[r2SCAN meta-GGA] cubic Bi8 Ni8 Pr7 Ti1 (No. 216): enthalpy of formation = -0.65 eV/atom
[r2SCAN meta-GGA] Ra2NiScPO3 (P4/nmm): enthalpy of formation = -2.47 eV/atom
[r2SCANh] SrCu2O2 (I41/amd): enthalpy of formation = -1.55 eV/atom
[r2SCAN meta-GGA] tetragonal Cl4 Cu3 (No. 121): enthalpy of formation = -0.69 eV/atom
[r2SCAN+rVV10] Zn3Al2Te6 (P1): enthalpy of formation = -0.52 eV/atom
[r2SCAN meta-GGA] Mg2GeO4 (P4122): enthalpy of formation = -2.54 eV/atom
[r2SCAN+rVV10] rhombohedral Se4 Sn3 Sr1 (No. 160): enthalpy of formation = -0.93 eV/atom
[r2SCAN+rVV10] chalcopyrite CuAlTe2: enthalpy of formation = -0.40 eV/atom
[DFT-LDA] orthorhombic Ir2 Si1 (No. 62): enthalpy of formation = -0.51 eV/atom
[r2SCAN+rVV10] AlGeO3 (P-31m): enthalpy of formation = -2.51 eV/atom
[r2SCAN meta-GGA] FeCoB (Fmmm): enthalpy of formation = -0.21 eV/atom
[r2SCAN meta-GGA] Co8Ga (I4/mmm): enthalpy of formation = -0.02 eV/atom